Simulation summary

CaPdAuGa in R3m | DFT-PBEsol | C44 21.21 GPa | isotropic Poisson ratio (VRH) 0.314 | polycrystalline longitudinal elastic wave velocity vl 3.377 km/s | polycrystalline shear wave velocity 1.760 km/s | θD^el 215.1 K
MgCd₄S₂Te₃ in R3m | DFT-PBEsol | C44 12.30 GPa | isotropic Poisson ratio (VRH) 0.358 | polycrystalline longitudinal elastic wave velocity vl 3.552 km/s | polycrystalline shear wave velocity 1.672 km/s | θD^el 180.5 K
LiPbF₃ in R3m | DFT-PBEsol | C44 0.31 GPa
CdIn2GeAs4 in I-42m | PET-OMAD-S (machine-learned potential) | C44 35.11 GPa | isotropic Poisson ratio (VRH) 0.298 | polycrystalline longitudinal elastic wave velocity vl 4.056 km/s | polycrystalline shear wave velocity 2.175 km/s | θD^el 242.1 K
CsNaCrCl₆ in P312 | SevenNet-0 (machine-learned potential) | C44 5.50 GPa | isotropic Poisson ratio (VRH) 0.392 | polycrystalline longitudinal elastic wave velocity vl 3.024 km/s | polycrystalline shear wave velocity 1.275 km/s | θD^el 134.1 K
MgSc₄Zr in P4/mmm | MACE-MPA-0 (machine-learned potential) | C44 50.28 GPa | isotropic Poisson ratio (VRH) 0.246 | polycrystalline longitudinal elastic wave velocity vl 5.038 km/s | polycrystalline shear wave velocity 2.923 km/s | θD^el 334.6 K
Cu₃In₂ in P3̄m1 | MACE-MPA-0 (machine-learned potential) | C44 28.10 GPa | isotropic Poisson ratio (VRH) 0.420 | polycrystalline longitudinal elastic wave velocity vl 3.498 km/s | polycrystalline shear wave velocity 1.302 km/s | θD^el 170.0 K
CuIr₂ in P3̄m1 | PET-OMat-S (machine-learned potential) | C44 108.3 GPa | isotropic Poisson ratio (VRH) 0.279 | polycrystalline longitudinal elastic wave velocity vl 4.959 km/s | polycrystalline shear wave velocity 2.747 km/s | θD^el 379.7 K
Fe₂Pd₃Zn in P4/mmm | SevenNet-l3i5 (machine-learned potential) | C44 65.42 GPa | isotropic Poisson ratio (VRH) 0.394 | polycrystalline longitudinal elastic wave velocity vl 5.677 km/s | polycrystalline shear wave velocity 2.376 km/s | θD^el 331.0 K
Ti₂MoGa in Fm3̄m | DFT-r2SCAN | C44 81.40 GPa | isotropic Poisson ratio (VRH) 0.330 | polycrystalline longitudinal elastic wave velocity vl 5.933 km/s | polycrystalline shear wave velocity 2.989 km/s | θD^el 399.1 K
InGa2Sb3 in P63mc | N12 | C44 21.53 GPa | isotropic Poisson ratio (VRH) 0.264 | Vickers hardness HV from an empirical formula 3.838 GPa | polycrystalline longitudinal elastic wave velocity vl 3.768 km/s | polycrystalline shear wave velocity 2.133 km/s | θD^el 225.6 K
Ag2ZnGeTe4 in I-4 | PET-OMat-S (machine-learned potential) | C44 20.92 GPa | isotropic Poisson ratio (VRH) 0.331 | polycrystalline longitudinal elastic wave velocity vl 3.253 km/s | polycrystalline shear wave velocity 1.636 km/s | θD^el 172.9 K
MgPdCuGa in F4̄3m | GAM | C44 83.73 GPa | isotropic Poisson ratio (VRH) 0.287
CoPt8 in I4/mmm | EAM (force field) | C44 92.54 GPa | isotropic Poisson ratio (VRH) 0.382 | polycrystalline longitudinal elastic wave velocity vl 4.337 km/s | polycrystalline shear wave velocity 1.894 km/s | θD^el 260.8 K
Rb₂LiRhBr₆ in P3̄m1 | SevenNet-0+D3(BJ) (machine-learned potential) | C44 0.93 GPa | isotropic Poisson ratio (VRH) 0.377 | polycrystalline longitudinal elastic wave velocity vl 2.038 km/s | polycrystalline shear wave velocity 0.905 km/s | θD^el 99.43 K
Ca₃SbIBr₂ in P4/mmm | SevenNet-0 (machine-learned potential) | C44 7.36 GPa | isotropic Poisson ratio (VRH) 0.325 | polycrystalline longitudinal elastic wave velocity vl 3.729 km/s | polycrystalline shear wave velocity 1.900 km/s | θD^el 194.2 K